Computed values

Rh4CuZnGa2 in P4/mmm, neutral Zn-on-Rh antisite, 32-atom cell / DFT (r2SCAN) / density of states within about 0.4 eV of the Fermi level 0.466 states/eV per atom